First-principles data

PtNi3 in R-3m by PBEsol+SOC => theoretical energy gap 0.00 eV
KLiTe in P-6m2 by GW (G0W0@HSE06) => theoretical energy gap 3.80 eV
VRuCuAu in Pmmm by r2SCAN (remark: doubtful) => net spin moment 0.27 μ_B/atom
ordered Sn0.2Si0.8C in I-4m2 by GFN1-xTB (tight binding) => compression modulus 196 GPa
PdCu2 in C2/m, -1.2% uniaxial strain along [100] by HSE06 => theoretical energy gap 0.00 eV
scandium(III) telluride (Sc2Te3) in P21/m by SevenNet-0 (machine-learned potential) => arithmetic mean of the Voigt and Reuss shear moduli 12.09 GPa, Young's modulus E in the Hill approximation 29.49 GPa, ν_H 0.220, longitudinal sound speed in the polycrystalline material 2.565 km s⁻¹, polycrystalline transverse sound velocity 1.537 km s⁻¹, Debye temperature from elastic constants 161.7 K
RbCs2TeF in P4/mmm by PBEsol => compression modulus 19 GPa
B2AsSb in P-4m2, +3% shear strain between [100] and [001] by PBEsol => lowest zone-centre optic mode frequency (negative when imaginary) 152.1 cm⁻¹, isotropic average of the lattice thermal conductivity tensor at 300 K 271.4 W/(m K), lattice thermal conductivity perpendicular to the c axis at 300 K 308.6 W/(m K), κ_ph ∥ c at 300 K 197.0 W/(m K), average κ_L at 300 K (isotopically pure) 348.4 W/(m K)
HfGe in Pnma by LDA => electronic density of states near the Fermi level (within about 0.2 eV) 0.224 states/eV per atom
chalcopyrite magnesium silicon nitride, +3% biaxial strain in the (001) plane by r2SCAN => unit-cell edge length a 4.725 Å, c 7.637 Å, volumetric mass density 3.132 g/cm^3, average nearest-neighbor distance ⟨d_NN⟩ 1.847 Å, min. Si–1NN distance 1.754 Å, d_max from Si to its first coordination shell 1.754 Å; vs experiment: unstrained MgSiN2 (Pna21): density = 3.12 g/cm³ (X-ray density, X-ray powder diffraction)
CaSnTe2 in P4/mmm by PBEsol => E_form -0.97 eV per atom
ordered Mg0.25Cd0.75S0.5Te0.5 in Pm, on the lattice of MgZn3S2Te2 by HISS+SOC => theoretical energy gap 2.17 eV